Crystal & Case & Theory & Remark & Ionization potential [eV] \\
\hline
Al$_2$SeS & atomically thin sheet, on the lattice of Ga2SeS & HSEsol & - & 6.58 \\
MoSe2 & sheet, +1% biaxial strain in its plane & revPBE & - & 5.40 \\
InGaSe$_2$ & atomically thin sheet, +3.2% uniaxial strain along a shortest lattice vector, other dimensions held & PBEsol & doubtful & 5.82 \\
InTe & atomically thin sheet, on the lattice of InSe & PBEsol+D3(BJ)+SOC & - & 4.79 \\
WS$_2$ & atomically thin sheet, +0.5% uniaxial strain in its plane, at right angles to a shortest lattice vector & PBE & - & 5.72 \\
PbO & atomically thin sheet, -0.5% biaxial strain in its plane & HSE06 & - & 5.20 \\
CrOCl & atomically thin sheet & HSE06 & - & 7.40 \\
Ga$_2$SeS & atomically thin sheet, +1% biaxial strain in its plane & RPBE & doubtful & 5.92 \\
ScSbSeTe$_2$ & atomically thin sheet, -0.5% uniaxial strain along a shortest lattice vector & LDA & doubtful & 6.01 \\
Zr3Cl4F2 & sheet & AM05 & - & 3.98 \\
Al2TeSe & sheet & PBEsol & - & 5.56 \\
SnGeS2 & sheet, +0.75% uniaxial strain in its plane, at right angles to a shortest lattice vector & HSE06@PBE & - & 5.09 \\
WSSe & atomically thin sheet, +4% uniaxial strain along a shortest lattice vector, other dimensions held & HSE06@PBE & - & 5.54 \\
In$_2$SeS & atomically thin sheet & WC & doubtful & 6.30 \\
W$_2$S$_3$Se & atomically thin sheet & r2SCAN & doubtful & 5.92 \\
Bi2Br3I3 & sheet, +4.8% uniaxial strain in its plane, at right angles to a shortest lattice vector & PW91 & doubtful & 6.82 \\
ZnO & atomically thin sheet & r2SCAN & - & 4.21 \\
WMoTe4 & sheet & SCAN & - & 4.87 \\
ZrNBr & atomically thin sheet, +1% biaxial strain in its plane & PBEsol & - & 6.30 \\
PbBi$_2$Se$_4$ & atomically thin sheet, +3% uniaxial strain in its plane, at right angles to a shortest lattice vector, other dimensions held & PBE & - & 5.96 \\
SnSe & atomically thin sheet, on the lattice of PbSe & PBE & - & 4.48 \\
BiAs5Se2Te7 & sheet & r2SCAN & - & 5.16 \\
SnSSe & sheet, +2.4% biaxial strain in its plane & HSE06 & doubtful & 6.80 \\
Pb4SSeTe2 & 2D sheet & rev-vdW-DF2 & doubtful & 4.73 \\